- Ga2AlP3 in I-4m2, (100) surface, 3.9 Å film: PET-OMAD-S+D3(BJ) (machine-learned potential) E_surf 1.03 J/m2
- (110)-oriented double perovskite AgCs2F6In surface in #225, 6.4 Å thick film: PBE+D3 (remark: doubtful: it includes the strain energy of another functional's geometry) E_surf 0.50 J/m2
- SrPd2As2 in P4/nmm, (100) surface, 9.0 Å film: PET-OMAD-S (machine-learned potential) E_surf 0.75 J/m2
- (111)-oriented Cu2Ni surface in #225, 12.7 Å thick film: WC (remark: doubtful: it includes the strain energy of another functional's geometry) E_surf 1.20 J/m2
- clausthalite (PbSe), (001) surface plane, 18.3 Å thick film: PBE E_surf 0.18 J/m2
- (001)-oriented orthorhombic PtSi surface in #62, 5.9 Å thick film: PBEsol E_surf 1.72 J/m2
- (11-20)-oriented ordered Mg0.5Zn0.5O surface in #156, 4.9 Å thick film: LDA (remark: doubtful: it includes the strain energy of another functional's geometry) E_surf 1.59 J/m2
- (11-20)-oriented AsSb surface in #160, 18.3 Å thick film: PBEsol E_surf 0.56 J/m2
- (110)-oriented Rh2TiW surface in #123, 9.8 Å thick film: PBE E_surf 2.56 J/m2
- (11-20)-oriented CrCuSe2 surface in #160, 3.6 Å thick film: LDA E_surf 0.58 J/m2
- HfMoN2 in P-6m2, (11-20) surface, 4.4 Å film: PET-OMat-S (machine-learned potential) E_surf 1.84 J/m2
- (11-20)-oriented hexagonal close-packed Ni surface, 6.2 Å thick film: PET-OMat-S (machine-learned potential) E_surf 2.38 J/m2; vs experiment: Ni (Fm-3m): mean surface energy 1.73 J/m²